With HSE06, we obtain for Fe on Ga's site next to a vacancy of N in wurtzite GaN [P63mc] (charge 0, spin 2, about Cs symmetry, nucleus: N with 3 Ga at 1.92 to 1.95 Å and 1 Fe at 1.99 Å, 1.99 Å from the atom with the most spin) a principal component of A(¹⁴N) with the smallest absolute value of 2.18 MHz, a nitrogen-14 hyperfine interaction tensor eigenvalue with the middle absolute value of 2.31 MHz, an A(¹⁴N) principal value (largest in magnitude) of 3.60 MHz and a core polarisation term of the ¹⁴N isotropic HFCC of -0.75 MHz. Calculations on a Ge-on-N substitution (GeN) in beta-trisilicon tetranitride (charge +2, spin 1/2, on the N site with 3 Si at a mean 1.73 Å, about C1 symmetry, nucleus: N with 3 Si at 1.68 to 1.75 Å, 3.02 Å from the atom with the most spin) with HSE06 (remark: this charge is never the stable one) yield a principal component of A(¹⁴N) with the smallest absolute value of 13.4 MHz, a nitrogen-14 hyperfine interaction tensor eigenvalue with the middle absolute value of 13.7 MHz, an A(¹⁴N) principal value (largest in magnitude) of 29.1 MHz and a core polarisation term of the ¹⁴N isotropic HFCC of -4.95 MHz.